hybrid DFT (HSE06) run on RuFeTiSi [F4̄3m, #216], P_Si finished: (+1/0) defect level above the top of the valence band = 0.89 eV, (+1/0) defect level below the bottom of the conduction band = 0.48 eV